Calculated properties

According to r2SCAN, LiTlSSe (No. 24) has a lowest optical phonon at the zone centre (negative if imaginary) of 50.65 cm⁻¹, a mean electronic relative permittivity of 6.532 and a long-wavelength refractive index (mean over directions) of 2.556.

At the PET-OMat-S (machine-learned potential) level, MgZr3 (Pmm2) shows a lowest optical phonon at the zone centre (negative if imaginary) of 65.73 cm⁻¹.

According to PBEsol, D03 Fe3Ge (+1.2% [111] uniaxial strain) has a lowest optical phonon at the zone centre (negative if imaginary) of 210.8 cm⁻¹.

According to HSE06, CdAgBi (P63mc) has a lowest optical phonon at the zone centre (negative if imaginary) of 35.77 cm⁻¹.

According to vdW-DF2, KGaSiS4 (No. 82) has a lowest optical phonon at the zone centre (negative if imaginary) of 77.92 cm⁻¹.

At the LDA level, Ti2Bi (I4/mmm) (+3% biaxial strain in the (100) plane) shows a lowest optical phonon at the zone centre (negative if imaginary) of 60.83 cm⁻¹.

At the optB88-vdW level, Ta2Se (No. 129) shows a lowest optical phonon at the zone centre (negative if imaginary) of 41.61 cm⁻¹.

At the PBEsol level, Gd3ScO (No. 221) ((001) plane strained biaxially by +2.4%, remaining dimensions unchanged) (remark: not the ground state) shows a lowest optical phonon at the zone centre (negative if imaginary) of 95.98 cm⁻¹.

According to SevenNet-0 (machine-learned potential), La4In2O (No. 139) has a lowest optical phonon at the zone centre (negative if imaginary) of -116.6 cm⁻¹.

According to rVV10, GeTe (Pmn21) has a lowest optical phonon at the zone centre (negative if imaginary) of 39.03 cm⁻¹.

According to SevenNet-0 (machine-learned potential), PbCd2ZnSe4 (No. 6) has a lowest optical phonon at the zone centre (negative if imaginary) of 19.60 cm⁻¹.

At the HSE12s level, NiPdZn2As2 (No. 115) shows a lowest optical phonon at the zone centre (negative if imaginary) of 71.66 cm⁻¹.

According to r2SCAN, Hf3Ti2In (No. 65) (at p = 6 GPa) has a lowest optical phonon at the zone centre (negative if imaginary) of 105.0 cm⁻¹.

At the PBEsol level, Sc2TiCu3 (No. 65) shows a lowest optical phonon at the zone centre (negative if imaginary) of 22.60 cm⁻¹.

According to MACE-MPA-0 (machine-learned potential), RhPtNiAl3 (P3m1) has a lowest optical phonon at the zone centre (negative if imaginary) of 90.28 cm⁻¹.

According to r2SCAN, costibite cobalt sulfoantimonide has a lowest optical phonon at the zone centre (negative if imaginary) of 120.7 cm⁻¹.